First-principles data

Pb2SnTiO6 (space group P4mm); SevenNet-l3i5 (machine-learned potential); formation enthalpy: -1.85 eV atom⁻¹
fluorite MgF2 (space group Fm-3m); DFT (r2SCAN); formation enthalpy: -3.72 eV atom⁻¹ [experiment: MgF2 (P42/mnm): formation enthalpy = -264 kcal/mol, or -3.82 eV/atom (298 K)]
LaMnAu2 (space group P4/mmm); DFT (PBEsol); formation enthalpy: -0.32 eV atom⁻¹
Sn5Si7 (space group Cm); RPBE (remark: doubtful: it includes the strain energy of another functional's geometry); formation enthalpy: 0.18 eV atom⁻¹